crystal & case & functional & remark & mean ICOHP prior to modification of the retained back-bonds to Ge and Si neighbours, for surface Si later bound to 1 newly introduced Br [eV] & mean ICOHP of the retained back-bonds between surface Si bound to 1 newly introduced Br and its Ge and Si neighbours, following modification [eV] \\
\hline
Si0.5Ge0.5(100)-(2×1), with one H on each dimer atom, after replacing 6.5 H per nm² by Br & 1.23 nm² cell & r2SCAN+rVV10 & from a provisional projection; one random arrangement of the alloy & -5.32 & -5.25 \\